Ti2VGe2 [P4/mbm], neutral Ti-on-Ge antisite, 30-atom cell, from the pure elements by r2SCAN meta-GGA -> defect formation energy 2.9 eV
Ti4CoPt3Si4 [Pm], Ti(Pt) (q = 0) (site 3 of 3), 24-atom simulation cell, with respect to the elemental phases by r2SCAN+SOC (remark: doubtful: it includes the strain energy of another functional's geometry) -> defect formation energy 1.4 eV
MnGa2S2Se2 [P1], neutral Se vacancy (site 1 of 2), 35-atom cell, from the pure elements by HSE06 hybrid DFT -> defect formation energy 2.8 eV
La5Pb3S [P6_3/mcm], H(i) (q = 0), 36-atom simulation cell, with respect to the elemental phases by vdW-DF3-opt2 (remark: doubtful: it includes the strain energy of another functional's geometry) -> defect formation energy -0.5 eV
CsSc3Cu2Te6 [C2/m], V(Te) (q = 0) (next to 4 Sc), 36-atom simulation cell, with respect to the elemental phases by MACE-MPA-0 (machine-learned potential) -> defect formation energy 2.6 eV
Ru2CoAl3 [P4/mmm], V(Ru) (q = 0), 24-atom simulation cell, with respect to the elemental phases by HSE06 hybrid DFT (remark: doubtful: it includes the strain energy of another functional's geometry) -> defect formation energy 1.6 eV
ThP2S6 [P42/m], neutral P vacancy, 36-atom cell, from the pure elements by r2SCAN+D3(BJ)-ATM -> defect formation energy 3.1 eV
Sc4Ag2ZnAl [R-3m], neutral Ag-on-Al antisite, 32-atom cell, from the pure elements by DFT (PBEsol) -> defect formation energy 0.2 eV
Nb2Ru [P-3m1], V(Nb) (q = 0) (next to 3 Nb and 5 Ru), supercell of 54 atoms, under ruthenium-rich conditions by r2SCAN meta-GGA -> defect formation energy 2.7 eV
La4PdNi [P4/mcc], La(i) (q = 0), 24-atom simulation cell, with respect to the elemental phases by DFT (PBEsol) -> defect formation energy 1.1 eV
ordered PbSnS1.5Te0.5 [P-1], V(S) (q = 0) (next to 2 Pb and 4 Sn), 32-atom simulation cell, with respect to the elemental phases by r2SCAN meta-GGA -> defect formation energy 2.0 eV
Ta4V3 [P6/mmm], Vac(Ta) (q = 0) (15-fold site), supercell of 28 atoms, under vanadium-rich conditions by HSE06 hybrid DFT (remark: doubtful: it includes the strain energy of another functional's geometry) -> defect formation energy 4.8 eV
InGa5P3As3 [Pmm2], neutral P-on-Ga antisite (next to 3 As and 1 P), 24-atom cell, from the pure elements by r2SCAN meta-GGA (remark: doubtful) -> defect formation energy 2.9 eV
Ga5AlAs2Sb4 [Pmm2], As(Ga) (q = 0) (site 1 of 5), 24-atom simulation cell, with respect to the elemental phases by r2SCAN meta-GGA -> defect formation energy 1.8 eV
Zr4AlN2 [Cmcm], V(Zr) (q = 0) (3-fold site), 28-atom simulation cell, with respect to the elemental phases by DFT (PBEsol) (remark: doubtful: it relaxed to a cell whose proportions differ from the given one's by over 8%) -> defect formation energy 2.9 eV
Nb2Cr3Al [R-3m], Nb(Al) (q = 0), 24-atom simulation cell, with respect to the elemental phases by DFT (PBEsol) -> defect formation energy 1.5 eV